{"compound": "GeOS4V3", "space_group": "Pbam", "method": "r²SCAN+rVV10", "enthalpy of formation [eV/atom]": -1.1}